First-principles data

[r2SCAN] W occupying an Al site at the coincidence-site-lattice Σ9 (221)[1-10] symmetric tilt boundary in CsCl-type NiAl, Al substitutional site, 2.7 Å off the boundary plane, 1 solute/0.74 nm² (remark: not checked against measurements): segregation energy from substitutional solution in the NiAl bulk (negative when the solute is bound) = -0.62 eV
[r2SCAN on HSE06 geometries] wurtzite AlN [P63mc], Ga on Al's site next to a vacancy of Al, charge -1, spin 1, about C1 symmetry, nucleus: N with 3 Al at 1.80 to 1.82 Å, 3.45 Å from the atom with the most spin (remark: in a test radical the isotropic part was over 25% off the all-electron value): isotropic ¹⁴N hfcc = 5.03 MHz, axial part b of the ¹⁴N hyperfine interaction (A∥ = a_iso + 2b) = 3.07 MHz
[HSE06] HfZrO4 [Pc], Ga on Hf's site next to La on Zr's site, polar orthorhombic phase, Hf and Zr in alternate (001) planes, charge -1, spin 1/2, about C1 symmetry, nucleus: O with 2 Zr at 2.05 to 2.16 Å and 1 Hf at 2.13 Å, 2.68 Å from the atom with the most spin (remark: this charge is never the stable one): isotropic part of the ¹⁷O hyperfine tensor = -2.40 MHz, ¹⁷O anisotropic hfi parameter (A∥ − a)/2 = -3.03 MHz, CQ(¹⁷O) = 1.65 MHz, nuclear quadrupole coupling asymmetry η = 0.64, spin-up minus spin-down electron count in the atom's Voronoi cell = 0.015 electrons, PAW-sphere p spin population of the atom = 0.014 electrons
[DD-r2SCAN] 4H-SiC, Cl_C–C_i center, hexagonal C site, spin moment 0 μB in charge state +1 and 1 μB in charge state 0, metastable in charge state +1 (remark: it has rearranged away from the named sites): configuration-coordinate difference ΔQ between the q = +1 and q = 0 equilibrium geometries = 1.04 amu^½ Å, largest atomic displacement between the +1 and 0 charge states = 0.14 Å